Simulation summary

compound, space group, system, method, remark, result
PtTe2, P-3m1, "Ni substituting for Pt, 1 in 9", LDA, -, density of states within about 0.4 eV of the Fermi level 0.411 states/eV per atom
Co2IrSc4(10-11), "R-3m, No. 166", 11.2 Å thick film, HSE06, -, theoretical band gap 0.00 eV
IrScY, "Pnma, No. 62", -, MS-B86bl, -, density of states within about 0.4 eV of the Fermi level 0.865 states/eV per atom
In3GaSb2PAs, "Pm, No. 6", -, MACE-MPA-0+D3(BJ) (machine-learned potential), -, energy of mixing from GaIn3P3As and GaIn3Sb3As in the Pm structure 14.18 meV/atom
RbO2F2, C2/m, "(100) surface, 10.0 Å film", MS-B86bl, -, density of states within about 0.2 eV of the Fermi level 0.566 states/eV per atom
ZrTi3Pt4Si4, Pm, "Ta substituting for Ti (site 1 of 3), 1 in 6", r2SCAN, -, lattice constant a 6.439 Å; lattice constant b 3.822 Å; lattice constant c 7.408 Å; mean distance from the doped site to its 15 nearest neighbours 2.975 Å; change in volume per atom 0.158 %
MnNa2GeO4, "Pc, No. 7", "point defect Fe(Mn), 1/4 substitution", BEEF-vdW, -, net spin moment of the cell 19.07 μB; largest spin moment on one atom 4.392 μB
CdBr2, "C2/m, No. 12", -, PET-OMAD-S+D3(BJ) (machine-learned potential), -, volume 26.8 Å³ per atom
PtHfSe3Te, "P1, No. 1", -, r2SCAN+D3(BJ), -, density 8.083 g/cm³; mean distance to the nearest neighbour 2.573 Å; mean distance from Hf to its 8 nearest neighbours 2.862 Å
KGeF2I, "P2_1/m, No. 11", -, SevenNet-0+D3(BJ) (machine-learned potential), doubtful: it relaxed to a cell whose proportions differ from the given one's by over 8%, elastic Debye temperature 159.4 K
Ru3W, "I4/mmm, No. 139", -, PBEsol, -, density of states within about 0.2 eV of the Fermi level 0.842 states/eV per atom; mean Fermi velocity 4.973 10⁵ m/s; shear modulus (Hill average) 186.8 GPa; Young's modulus (Hill average) 473.2 GPa; elastic constant C11 498.6 GPa; elastic constant C12 266.0 GPa
Bi3Mn2, -, "thin film exposing the (0001) face, ~9 Å thick", HSE03, -, density of states within about 0.2 eV of the Fermi level 0.495 states/eV per atom; spin polarisation near the Fermi level 0.54 %; largest spin moment on one atom 4.422 μB